Computed values

[optB88-vdW] orthorhombic Br2F2Ru (Cmmm) (remark: not the ground state): net magnetic moment = 0.39 μB per atom
[HSE] monoclinic AgAlO8Se2 (C2/m): computed smallest direct gap = 3.985 eV
[GGA-PBEsol] orthorhombic Al3Fe2Mn (Cmmm), at 2 GPa: net magnetic moment = 0.52 μB per atom
[GGA-PBEsol] triclinic B3CsS5 (P1), -3% [100] uniaxial strain: energy relative to the unstrained cell = 3.422 meV/atom, uniaxial stress, positive in tension = -1.555 GPa
[r²SCAN] cubic HgKSbSr (P-43m): formation energy = -0.79 eV per atom
[GGA-PBEsol] tetragonal Cu4NiPt5 (P4/mmm) (remark: without LO-TO splitting): highest zone-center phonon frequency = 249 cm⁻¹
[GGA-PBEsol] tetragonal AlBaO4Y (I4mm): density = 5.788 g/cm³, mean distance to the nearest neighbour = 2.028 Å, lattice constant a = 3.690 Å, lattice constant c = 13.37 Å, mean distance from the Y site to its 9 nearest neighbours = 2.508 Å
[GGA-PBEsol] distorted-rutile niobium(IV) oxide (I41/a): lowest optical phonon at the zone centre (negative if imaginary) = 65.99 cm⁻¹
[r²SCAN] monoclinic NiO4V (P2/c), -1.5% [010] uniaxial strain: computed band gap = 0.00 eV
[vdW-DF2] rhombohedral CLiNO (R3m): volume = 11.2 Å³ per atom
[LDA] cubic Co4CuTa (F-43m) (remark: doubtful): net magnetic moment = 0.44 μB per atom
[r²SCAN] rhombohedral CSi5Sn4 (R3m), ε_biax = -1% in the (11-20) plane: volume = 23.2 Å³ per atom